Simulation summary

| crystal | symmetry | method | result |
|---|---|---|---|
| Fe₄Pd₅Pt₄ | I4/m | r²SCAN | cell volume per atom 14.4 Å³/atom |
| Hf₅Rh₄Ta | P4/mmm | r²SCAN | position of the reflectivity dip 430 nm; reflectivity at the dip 37 % |
| CaCuGe₂Zn | I-4m2 | r²SCAN | shortest Ge–Ge distance 2.47 Å; shortest Cu–Ge bond length 2.50 Å; shortest Zn–Ge bond length 2.50 Å; shortest Ca–Ge bond length 3.17 Å |
| Ni₂SbTe₃ | C2/m | r²SCAN | ΔHf -0.20 eV per atom |